First-principles data

NiIr2 (Immm), dilute Ge solute | r2SCAN | enthalpy of solution of Ge substituting for Ir: -0.18 eV | Ir-site substitutional solution enthalpy of Ge at solute saturation: 0.67 eV | relaxation volume of Ge on the Ir site: -0.1 Å³ | Ge_Ir–vacancy binding energy: 0.12 eV